First-principles data

With r²SCAN+D4, we obtain for I<sub>2</sub>O<sub>5</sub> in P2<sub>1</sub> a ρ<sub>calc</sub> of 4.82 g/cc. Experiment gives I2O5 (P21/c) a density of 4.98 g/cm³ (298 K).

With DFT (r2SCAN), we obtain for Sc<sub>6</sub>Co<sub>6</sub>Ni<sub>16</sub>Al in Fm-3m a ρ<sub>calc</sub> of 7.04 g/cc, an E<sub>compound</sub> − E<sub>competing</sub> phases of 28 meV/atom, a cohesive energy per atom of 4.84 eV/atom and a density of states at the Fermi energy of 0.49 per eV per atom.

With DFT (r2SCAN), we obtain for Rb<sub>2</sub>FeVO<sub>5</sub> in P2<sub>1</sub>2<sub>1</sub>2<sub>1</sub> a ρ<sub>calc</sub> of 3.45 g/cc, an E<sub>compound</sub> − E<sub>competing</sub> phases of 19 meV/atom and a cohesive energy per atom of 5.01 eV/atom.

Calculations on BaVS<sub>3</sub> in P2<sub>1</sub>/c with DFT (r2SCAN) yield a ρ<sub>calc</sub> of 3.90 g/cc, a cohesive energy per atom of 4.67 eV/atom and a density of states at the Fermi energy of 0.20 per eV per atom. As measured, BaVS3 (hexagonal, P63/mmc) has a density of 4.28 g/cm³ (X-ray diffraction).

With r²SCAN+rVV10, we obtain for CoAs<sub>2</sub>P in Immm a ρ<sub>calc</sub> of 6.18 g/cc, an E<sub>compound</sub> − E<sub>competing</sub> phases of 43 meV/atom and a cohesive energy per atom of 4.00 eV/atom.

Calculations on Y<sub>2</sub>ScVO<sub>6</sub> in P2<sub>1</sub>/c with DFT (PBE) yield a ρ<sub>calc</sub> of 5.16 g/cc, an E<sub>compound</sub> − E<sub>competing</sub> phases of 50 meV/atom and a cohesive energy per atom of 6.86 eV/atom.

With DFT (r2SCAN), we obtain for PuNi3-type ThFe<sub>3</sub> a ρ<sub>calc</sub> of 10.13 g/cc, an E<sub>compound</sub> − E<sub>competing</sub> phases of 54 meV/atom, a cohesive energy per atom of 4.93 eV/atom and a density of states at the Fermi energy of 0.91 per eV per atom.

Calculations on PbSnF<sub>8</sub> in I-4m2 with r²SCAN+rVV10 yield a ρ<sub>calc</sub> of 6.49 g/cc, an E<sub>compound</sub> − E<sub>competing</sub> phases of -1 meV/atom and a cohesive energy per atom of 3.76 eV/atom.

Calculations on Sc<sub>2</sub>InCl<sub>2</sub>F<sub>5</sub> in P4/mmm with r²SCAN+rVV10 yield a ρ<sub>calc</sub> of 3.08 g/cc, an E<sub>compound</sub> − E<sub>competing</sub> phases of 11 meV/atom and a cohesive energy per atom of 5.19 eV/atom.

With DFT (r2SCAN), we obtain for DyPtSi in Pnma a ρ<sub>calc</sub> of 11.54 g/cc, an E<sub>compound</sub> − E<sub>competing</sub> phases of 10 meV/atom and a density of states at the Fermi energy of 0.39 per eV per atom.

With DFT (PBE), we obtain for Ca2NiZn6 in R-3m a ρ<sub>calc</sub> of 5.47 g/cc, an E<sub>compound</sub> − E<sub>competing</sub> phases of 31 meV/atom, a cohesive energy per atom of 1.94 eV/atom and a density of states at the Fermi energy of 0.57 per eV per atom.

Calculations on VCl2 in Pmmn with r²SCAN+rVV10 yield a ρ<sub>calc</sub> of 3.21 g/cc, an E<sub>compound</sub> − E<sub>competing</sub> phases of 65 meV/atom and a cohesive energy per atom of 4.22 eV/atom. When VCl2 (P-3m1) is measured, the density is 3.09 g/cm³ (293 K) and the cohesive energy is 3.98 eV per atom (heats of formation).

With r²SCAN+U, we obtain for LiCrVF<sub>6</sub> in P-31c a ρ<sub>calc</sub> of 3.89 g/cc and an E<sub>compound</sub> − E<sub>competing</sub> phases of 18 meV/atom.

Calculations on Li<sub>2</sub>ZnS<sub>2</sub> in R3m (spin-unpolarized) with DFT (r2SCAN) yield a ρ<sub>calc</sub> of 2.72 g/cc and a cohesive energy per atom of 3.38 eV/atom.

Calculations on Mn<sub>2</sub>Ni<sub>6</sub>H in P4/mmm with DFT (r2SCAN) yield a ρ<sub>calc</sub> of 8.40 g/cc, an E<sub>compound</sub> − E<sub>competing</sub> phases of 0 meV/atom, a cohesive energy per atom of 4.26 eV/atom and a density of states at the Fermi energy of 0.46 per eV per atom.

Calculations on ZnSc<sub>2</sub>S<sub>4</sub> in Fd-3m with r²SCAN+rVV10 yield a ρ<sub>calc</sub> of 3.30 g/cc, an E<sub>compound</sub> − E<sub>competing</sub> phases of 2 meV/atom and a cohesive energy per atom of 5.06 eV/atom.

With r²SCAN+rVV10, we obtain for LiCu<sub>3</sub>I<sub>4</sub> in P-43m a ρ<sub>calc</sub> of 5.27 g/cc and a cohesive energy per atom of 2.93 eV/atom.

With DFT (r2SCAN), we obtain for RhVO<sub>4</sub> in P2<sub>1</sub> a ρ<sub>calc</sub> of 5.96 g/cc, an E<sub>compound</sub> − E<sub>competing</sub> phases of -41 meV/atom and a cohesive energy per atom of 5.43 eV/atom.

With r²SCAN+D4, we obtain for Si2H4O(OH)Cl in P1 a ρ<sub>calc</sub> of 1.55 g/cc and an E<sub>compound</sub> − E<sub>competing</sub> phases of 131 meV/atom.

Calculations on Cs<sub>2</sub>CrI<sub>2</sub>Cl<sub>4</sub> in I4/mmm with r²SCAN+U yield a ρ<sub>calc</sub> of 3.95 g/cc, an E<sub>compound</sub> − E<sub>competing</sub> phases of 133 meV/atom and a density of states at the Fermi energy of 0.70 per eV per atom.

With DFT (r2SCAN), we obtain for YPdSn in Pnma a ρ<sub>calc</sub> of 7.88 g/cc, an E<sub>compound</sub> − E<sub>competing</sub> phases of -53 meV/atom, a cohesive energy per atom of 4.82 eV/atom and a density of states at the Fermi energy of 0.43 per eV per atom.

With r²SCAN+U, we obtain for Na<sub>3</sub>VNF<sub>5</sub> in P1 a ρ<sub>calc</sub> of 2.83 g/cc and an E<sub>compound</sub> − E<sub>competing</sub> phases of 69 meV/atom.

Calculations on K2La2Ti3O10 in I4/mmm with DFT (r2SCAN) yield a ρ<sub>calc</sub> of 4.89 g/cc and a cohesive energy per atom of 6.38 eV/atom.

With r²SCAN+rVV10, we obtain for BiTeCl in P6<sub>3</sub>mc a ρ<sub>calc</sub> of 6.23 g/cc, an E<sub>compound</sub> − E<sub>competing</sub> phases of -27 meV/atom and a cohesive energy per atom of 2.84 eV/atom.